Calculated properties

According to r²SCAN+rVV10, Ti₃InN (100)/HgCdTe₂ (001) [zincblende (100)] (remark: this method failed a lab check: work of separation) has a W_sep of 1.87 J m-2.

According to r²SCAN+rVV10, I4/mmm Ba2PbO4(110) on F-43m AlP(110) has a W_sep of 1.90 J m-2, a shortest interatomic distance across the interface of 1.65 angstrom and an interface dipole Δ of -1.57 eV.

According to r²SCAN+rVV10, YPd₃ (111)/monoclinic MoO₂ (010) has a W_sep of 2.04 J m-2, a shortest interatomic distance across the interface of 2.21 angstrom and a contact potential difference Φ(YPd₃) − Φ(MoO₂) of -2.01 eV.

According to r²SCAN+rVV10, YB₁₂ (110)/Si₂N₂O (110) (remark: this method failed a lab check: work of separation) has a W_sep of 2.82 J m-2.